Calculated properties

- Ta4N5, slab model of the (100) surface, ≈14 Å thick, N → O substitution at the outermost N sites: LDA E_vac − EF 3.0 eV
- ScSbSe [P4/nmm], (110) surface, 10.7 Å film: SCAN+rVV10 (remark: doubtful) E_vac − EF 3.7 eV
- W7Ni6 [R-3m, no. 166], (10-11) slab, 4.1 Å thick film: HSE06 electronic DOS in a window of about ±0.2 eV centered on the Fermi energy 0.644 states/eV per atom
- ST12 germanium, (1 0 0) slab, film thickness: 8.9 Å, termination: H: LAK (remark: doubtful: it includes the strain energy of another functional's geometry) E_surf with the bulk solid and H2 molecules as reference states 0.231 J m⁻²
- 4H-cadmium(II) bromide, freestanding sheet, 2-layer slab: HSE12s electron affinity χ 3.8 eV
- InBiS2 [P21/m, no. 11], (0 1 0) slab, 11.1 Å thick film: PBEsol electron affinity χ 4.8 eV
- Cu4TlS3 [P4/mmm], neutral S-on-Tl antisite, 32-atom cell, from the pure elements: r2SCAN defect formation energy 1.9 eV
- Ir5Rh4 [I4/mmm], (100) surface, 4.0 Å film: PBEsol electronic DOS in a window of about ±0.2 eV centered on the Fermi energy 1.858 states/eV per atom